According to r²SCAN, orthorhombic Al₂FeCa (Cmcm) has a theoretical density of 3.19 g cm⁻³, an energy above the convex hull of competing phases of 166 meV atom⁻¹, a cohesion energy of 3.61 eV per atom and a density of states at the Fermi level of 0.52 per eV per atom. At the r²SCAN level, orthorhombic CdAg₂GeO₄ (Pbcn) shows a theoretical density of 7.28 g cm⁻³, an energy above the convex hull of competing phases of 1 meV atom⁻¹ and a cohesion energy of 3.85 eV per atom. According to r2SCAN+rVV10, monoclinic SnMgLa₂Te₆ (C2/m) has a formation enthalpy of -1.16 eV per atom. According to r²SCAN, orthorhombic VTiScN₃ (Imm2) has a cell volume per atom of 9.9 A^3/atom. According to r²SCAN, Mg3Mn2N4 (R-3m) has a formation enthalpy of -0.70 eV per atom. At the r²SCAN level, monoclinic FeMnYb₂O₆ (P2₁/c) shows a formation enthalpy of -2.72 eV per atom. According to r²SCAN, monoclinic NiLa₂SrTe₅ (P2₁/m) has a magnetic moment per atom of 0.07 μB per atom. At the r²SCAN level, LiFeCr4S8 (P-1) shows a bulk modulus B of 70 GPa.